r2SCAN predicts that the Ca-Hf-Ni-Al compound CaHfNi2Al4 in Amm2, #38 has a Ca 3d PDOS at EF (states/eV/Ca atom) of 0.35, a Hf 5d PDOS at EF (states/eV/Hf atom) of 1.01, a Ni 3d PDOS at EF (states/eV/Ni atom) of 0.32 and an Al 3p PDOS at EF (states/eV/Al atom) of 0.30.

r2SCAN predicts that Rb2Si3B2O10 in Fdd2, #43 has an atomic volume of 13.0 A^3/atom.